crystal  space group  case  functional  remark  result
Hf3Ta2NbC6  Pmm2  nitrogen replacing carbon (N_C) (site 2 of 6), 16.7% N doping  r²SCAN  -  unit-cell edge length a 3.207 Å; cell length b 4.533 Å; c-axis length 9.611 Å; doped-site bond distance d_avg, averaged over the 6 nearest neighbours 2.267 Å; lattice volume change on a per-atom basis -0.894 %
CaCo2Si2N(100)  I4/mmm  slab thickness = 5.5 Å  PBEsol  -  vacuum work function 4.22 eV
Sn2Ge7Si3  Cm  -  GFN1-xTB (tight binding)  -  B0 66 GPa
Sc4TaP4N  Immm  -  MACE-MPA-0 (machine-learned potential)  doubtful: the cell and its end members may not have kept one structure  ΔE_mix vs. Immm Sc4TaN5 and Immm Sc4TaP5 156.5 meV atom⁻¹
CaCu2O3  Pmmn  tantalum replacing calcium (Ta_Ca), sublattice concentration 1/8  r²SCAN  -  electronic density of states near the Fermi level (within about 0.4 eV) 0.333 states/eV per atom
Y5RuCu4(110)  P4/mmm  slab thickness = 4.8 Å  HSE06  -  calculated E_gap 0.00 eV
Tl4ZrTe4  C2/m  antimony replacing tellurium (Sb_Te) (next to 4 Tl and 2 Zr), sublattice concentration 1/12  LDA  doubtful: it includes the strain energy of another functional's geometry  ΔE_sub 1.10 eV
Mg2NiGa3  Cmcm  (010) surface, 12.7 Å film  LDA  -  calculated E_gap 0.00 eV
V4Pt5Au(110)  P4/mmm  slab thickness = 7.6 Å  r²SCAN  -  nearest-neighbor distance averaged over all atoms 2.603 Å; separation of the film's two opposite outermost atomic planes 6.245 Å; separation of the closest pair of atoms 2.508 Å
Ca3La2  R-3m  -  PBEsol  -  V/N 37.9 Å3/atom
Ru4Pt2CoNiAl8  I4/mmm  -  PET-OMat-S (machine-learned potential)  -  B0 182 GPa
TiAlV2C4  C2/m  -  r²SCAN  -  separation of the closest pair of atoms 2.059 Å
Rh2Pt  P-3m1  -  LDA  -  electronic density of states near the Fermi level (within about 0.4 eV) 1.537 states/eV per atom
Cu2CdGeSe3Te  Cm  sulfur replacing tellurium (S_Te), sublattice concentration 1/4  optPBE-vdW  doubtful: it includes the strain energy of another functional's geometry  ΔE_sub -0.64 eV
Ba2Zn3In2  C2/m  -  PBEsol  -  unit-cell edge length a 12.70 Å; cell length b 4.568 Å; c-axis length 7.148 Å
FeGaAl  I4mm  neutral iron-site vacancy (V_Fe), vs. pure elements, 27 atoms/cell  PBEsol  -  E_f 1.34 eV
VW2  I4/mmm  (001) surface, 4.6 Å film  r²SCAN+rVV10+SOC  -  calculated E_gap 0.00 eV
Hf2TiSnS8  P3m1  neutral sulfur-site vacancy (V_S) (site 4 of 8), periodic cell with 36 atoms  rVV10  doubtful: the moment doesn't fit the electron count, so bands are partly filled on this k-mesh  total magnetization of the cell 1.823 Bohr magnetons; highest spin magnetic moment among all atomic sites 0.490 Bohr magnetons
SrAc2S2H4  I4/mmm  -  PBEsol  -  B0 62 GPa
Pd2P  P31m  zinc replacing palladium (Zn_Pd) (11-fold site), sublattice concentration 1/18  HSE06  -  ΔE_sub 0.91 eV
ordered PdIn0.75Al0.25  R3  neutral palladium antisite on the aluminum site (Pd_Al), periodic cell with 32 atoms  r²SCAN+rVV10  -  electronic density of states near the Fermi level (within about 0.4 eV) 0.364 states/eV per atom
In2Ga3AsSb4(100)  Imm2  slab thickness = 4.4 Å  PBEsol  -  ionisation energy 4.74 eV
Ag3AuIn8  P422  -  PBEsol  doubtful  electronic density of states near the Fermi level (within about 0.4 eV) 0.350 states/eV per atom
FeNi5P  P4/mmm  ruthenium replacing iron (Ru_Fe), sublattice concentration 1/4  r²SCAN  -  ΔE_sub 1.18 eV
ordered CdSe0.6Te0.4(010)  R3m  slab thickness = 8.8 Å  AM05  doubtful: it includes the strain energy of another functional's geometry  E_surf 0.27 J/m2
Hf2Mo3Ge4  P21/c  arsenic replacing germanium (As_Ge) (next to 1 Ge, 3 Hf and 5 Mo), sublattice concentration 1/16  r²SCAN  -  electronic density of states near the Fermi level (within about 0.4 eV) 0.592 states/eV per atom
Ba7Ca  Fm-3m  Li substituting for Ca, 1 in 4  PBEsol  -  ΔE_sub 0.36 eV
aluminum nitride (AlN)  P42/mnm  (110) face, slab thickness = 5.6 Å  PET-OMat-S (machine-learned potential)  -  E_surf 2.27 J/m2
Ca3Pd4Sn2(010)  C2/m  slab thickness = 4.5 Å  HSE06  doubtful  electronic density of states near the Fermi level (within about 0.2 eV) 0.308 states/eV per atom
ScIn2GaN4  Cm  zirconium replacing scandium (Zr_Sc), sublattice concentration 1/4  r²SCAN  -  unit-cell edge length a 10.62 Å; cell length b 3.219 Å; c-axis length 5.584 Å; doped-site bond distance d_avg, averaged over the 6 nearest neighbours 2.255 Å; lattice volume change on a per-atom basis 1.727 %
YSeF  P63/mmc  (11-20) surface, 7.9 Å film  vdW-DF2  doubtful: it includes the strain energy of another functional's geometry  E_surf 0.65 J/m2
Pd3ZnIn2  P4/mmm  platinum replacing palladium (Pt_Pd) (next to 4 In, 6 Pd and 4 Zn), sublattice concentration 1/12  PBEsol  -  electronic density of states near the Fermi level (within about 0.4 eV) 0.377 states/eV per atom